thermal ALD of Ru on Ru(0001) from Ru(cymene)(tmm), then NH3, then H2, doses: 10 Pa for 2 s then 100 Pa for 10 s then 100 Pa for 10 s, with 5 s purges, cymene: p-cymene, tmm: trimethylenemethane by a mean-field microkinetic model on rev-vdW-DF2 (worse than guessing on published processes) (remark: this model missed its lab check; the model has no sink for the precursor's carbon, so any that stays limits growth; self-limited growth, with solid C favoured) -> net Ru GPC at 400 °C 0.69 atoms/nm²